With optB88-vdW//rev-vdW-DF2, we obtain for the reaction Ti(N(CH3)2)* → Ti* + N(CH3)2* on Si-terminated C49-TiSi2(021) (axes a < c < b) (remark: the same calculation in rev-vdW-DF2 missed its lab check) an activation barrier from the adsorbed reactant of 1.42 eV.

With B2GP-PLYP-D3(BJ)//ωB97X-D3(BJ), we obtain for the gas-phase dissociative electron attachment e⁻ + GaMe2(iPr) → GaMe2⁻ + iPr (remark: not checked against measurements) a thermochemical threshold energy at 0 K of 1.87 eV.

Calculations on a short-circuited TiN(111)/Hf$_{0.5}$Zr$_{0.5}$O$_{2}$(001)/TiN(111) capacitor with a polar Pca2_1 film and Ti-terminated electrodes (8 cation planes thick, ordered alloy, rock-salt TiN strained to fit the film, abrupt single-domain model, polarization counted from cubic fluorite, with 1/2 O removed for each outermost cation at its top interface) with r²SCAN+rVV10 (remark: not checked against measurements) yield a difference between the polarities in the two interfaces' mean electron barrier (polarized up minus down) of -0.03 eV, an energy difference between the polarities (polarized up minus down) of -0.03 J/m² and a voltage on the top electrode that makes both polarities equally stable (to first order) of 0.03 V.

With PBE0-D3(BJ) on r²SCAN+rVV10 geometries, we obtain for the reaction Si-CH3 + HCl → Si-Cl + CH4 of one molecule with one Si-CH3 bond in organosilicate glass (SiCOH) with two methyl groups to three Si (modelled as Si27C18O45H54) (at one 1.84 Å bond picked for a low transition state, with the attacked Si bonded to 3 O and 1 C, and the leaving C to 3 H and 1 Si at angles of 109°, 112° and 112° to the bond) (remark: not checked against measurements; the glass is a bond-switching model) an energy of the molecule beside the bond before it reacts (relative to the free gas and the empty glass) of -0.35 eV.

Calculations on CCCCC(ads) → CCC(ads) + C2(ads) on mixed-terminated (Al/Co) CoAl(110) with rev-vdW-DF2 (remark: not checked against measurements; the program warned about an electronic state) yield a reaction energy (each species adsorbed separately) of 0.12 eV.

With r²SCAN+rVV10, we obtain for Sr adatom on a free-standing 1H-WS$_{2}$ monolayer with a V_S2 column vacancy (top and bottom S of the same column missing) (remark: this method missed its lab check) a binding energy (at its deepest site, against the free atom, positive if bound) of 3.59 eV, an energy relative to the free atom (at the transition state for passing through) of 4.91 eV, an energy relative to bulk Sr (at its deepest site) of -1.61 eV, an energy relative to bulk Sr (at the transition state for passing through) of 6.88 eV, an energy relative to an adatom on the pristine sheet (at its deepest site) of -2.34 eV and an energy relative to an adatom on the pristine sheet (at the transition state for passing through) of 6.16 eV.

Calculations on a copper atom occupying a gallium lattice site (CuGa) in wurtzite gallium(III) nitride (P6$_{3}$mc) (charge -1, 1 unpaired electron, no free-carrier scattering, 1e20 defects/cm³, averaged over directions) with HSE06 (partly with r²SCAN force constants) + T-matrix and Boltzmann transport (remark: the same calculation in r2SCAN missed its lab check on dopants that give free carriers; the defect's scattering is probably a little low; leaves out scattering by the defect's spin or reorientation) yield a lattice thermal conductivity at 200 K of 97.8 W/(m K), a lattice thermal conductivity at 400 K of 65.7 W/(m K) and a lattice thermal conductivity at 600 K of 50.6 W/(m K).

With B2GP-PLYP-D3(BJ)//ωB97X-D3(BJ), we obtain for the gas-phase dissociative electron attachment e⁻ + Mo(O)Et → MoO + C2H5⁻ (remark: not checked against measurements) a thermochemical threshold energy at 0 K of 3.08 eV.